DFT results

## diamond cubic Si (Fd-3m, cubic), F interstitial neighboring a substitutional Pt dopant, charge 0, spin 1/2, about Cs symmetry, nucleus: Si with 4 Si at 2.35 to 2.37 Å, 3.81 Å from the atom with the most spin, mean of 2 alike
HSE06 results
remark: sensitive to the k-mesh
Voronoi atomic spin population ρ: 0.042 electrons
s-projected spin magnetization within the atom's PAW sphere: 0.003 electrons
atomic p spin population ρp (PAW sphere): 0.009 electrons
Nd↑ − Nd↓ in the atom's PAW sphere: 0.004 electrons